Calculations on K diffusing by the vacancy mechanism in rhodium aluminide [Pm-3m, No. 221] (on the Rh sublattice, in a pair with one Rh vacancy) with DFT (r2SCAN) (remark: not checked against measurements; an upper bound; activation energies built on it missed their lab check) yield a migration barrier in all three dimensions of 3.32 eV and a highest transition-state energy among the impurity hops, referenced to the ground-state impurity–vacancy complex of 0.50 eV.